DFT results

r2SCAN+rVV10 run on amorphous 81.7SiO2–12.4P2O5–5.9Al2O3 (mol%) (remark: a learned potential made the glass) finished: average Born effective charge of Al = 2.73 e, average Born effective charge of O = -1.59 e, average Born effective charge of P = 3.46 e, average Born effective charge of Si = 3.28 e